DFT results

gas-phase dissociative ionization e⁻ + ZnMe(OH) → ZnMe⁺ + OH + 2 e⁻ | CCSD(T)//ωB97X-D3(BJ) (remark: not checked against measurements) | thermodynamic threshold energy at 0 K: 11.74 eV
one Mo atom on a free-standing 1H-MoS2 sheet with an O impurity on one S site of the upper surface | HSE06+rVV10 on r2SCAN+rVV10 geometries (remark: not checked against measurements; assumes that the spin changes freely) | energy barrier for passing through the monolayer from its lowest-energy site: 2.99 eV
gaseous TaF(OH)⁺, triplet, cation of: fluoro(hydroxo)tantalum | r2SCAN-D4//ωB97X-D3(BJ) (remark: the singlet is spin-contaminated, so the true gap is probably about twice this) | ΔE_elec(singlet − triplet): 0.13 eV
3L-MoS2 in the AbA/BcB/CaC configuration, stacking written from the bottom layer up, anion sites capitalized, field-effect doping with two symmetric gates, 300 K electronic temperature, no relaxation upon doping, top vacuum referenced to bottom vacuum, both extrapolated to the midpoint between the two surface atomic planes | r2SCAN+rVV10 (remark: this method missed its lab check) | electrostatic potential step Δφ at a 2D electron density of 3×10¹³ cm⁻²: -20.0 mV
amorphous SiO2 surface bearing 4.1 OH groups per nm², reaction O-H* + SiMe3Cl → O-SiMe3* + HCl (SiMe3Cl = chlorotrimethylsilane), 10 Pa gas pressure, 1.45 nm² cell | transition-state theory on ωB97M-V//r2SCAN+rVV10 (remark: r2SCAN+rVV10 missed its lab check on sticking probabilities; one patch of a glass that a learned potential made; the slab has a lower form) | log10 of the net rate per site in s⁻¹ at 150 °C, for this reaction in the absence of competing ones: -8.4 | log10 of the net rate per site in s⁻¹ at 250 °C, for this reaction in the absence of competing ones: -6.9 | log10 of the net rate per site in s⁻¹ at 350 °C, for this reaction in the absence of competing ones: -5.9 | log10 of the net rate per site in s⁻¹ at 450 °C, for this reaction in the absence of competing ones: -5.2
amorphous In-Zn oxide (In:Zn = 1:3), In atom (bonded to 5 O; 2.68 Å from the defect) at interstitial H (charge +1; as a hydroxyl; nearest metals Zn at 2.2 Å, Zn at 2.3 Å, In at 2.7 Å, In at 2.8 Å and Zn at 2.9 Å) | LAK on r2SCAN geometries (remark: such values missed their lab check, which had only other elements; a learned potential made the glass) | C_Q (e²qQ/h) of ¹¹⁵In: 306 MHz
substitutional defect Na_Sn in an unsupported 1T-SnS2 sheet one monolayer thick | dielectric-dependent range-separated hybrid r2SCAN (remark: such values missed their lab check) | (-/2-) defect level above the top of the valence band: 3.23 eV | (-/2-) defect level below the bottom of the conduction band: 0.36 eV | ε(-1/-2) − E_vac: -4.80 eV
Si-terminated TiSi(210) slab with TiBr adsorbed (bulk axes b < c < a) | RPBE//rev-vdW-DF2 (remark: the same calculation in rev-vdW-DF2 missed its lab check) | formation energy relative to Ti(s), HBr(g) and H2(g): -1.16 eV